We ran r2SCAN on the (101) Y5PdIn4 surface (P4/mmm) (6.9 Å film) and found that its workfunction is 3.64 eV.